First-principles data

| formula | system | functional | remark | result |
|---|---|---|---|---|
| Pt(MeCp)Me3 adsorbed on Ru(0001), with a quarter layer of O in hcp hollows (2×2) | coverage 0.99 per nm², intact | r2SCAN+rVV10 | partly dissociated, with a bond stretched by over 18% | q$_{ads}$ (Bader, net) -0.33 e; ΔWF on adsorption -0.95 eV |
| Si2H6 adsorbed on Ni-terminated δ-Ni2Si(100) (axes b < a < c) precovered with 2.9 CH2CHCH2 per nm² | 1.05 nm² cell | rev-vdW-DF2 | the layer rearranges into a higher form than its reference, and a lower one may exist; it may split as it lands | total net Bader charge summed over the adsorbate atoms -0.10 e; adsorption-induced work function shift Δφ -0.01 eV; highest adsorbate normal-mode frequency (harmonic approximation) 2087 cm^-1 |
| CH$_{3}$CH(CH$_{3}$)OH on Ir(111) in the presence of preadsorbed acac (3.1 ligands/nm²) | 1.61 nm² cell, acac: acetylacetonate | rev-vdW-DF2 | the layer has a lower arrangement that the search missed; the search may have missed a lower arrangement of the layer | total net Bader charge summed over the adsorbate atoms 0.09 e; adsorption-induced work function shift Δφ 0.05 eV; highest adsorbate normal-mode frequency (harmonic approximation) 3497 cm^-1 |